Simulation summary

r²SCAN+rVV10 predicts that the reaction O-Zr(C5H5)(NMe2)2* + H2O2 → O-Zr(C5H5)(NMe2)(OOH)* + HNMe2 (co-reactant's ligand exchange; following O-H* + ZrCp(NMe2)3 → O-Zr(C5H5)(NMe2)2* + HNMe2; the grafted Zr is bonded to one O of the surface) on α-cristobalite SiO2(101) surface with 4.9 single silanol groups/nm² (slab area 1.63 nm² per cell) has a lower limit of the transition-state imaginary vibrational frequency of 250 1/cm.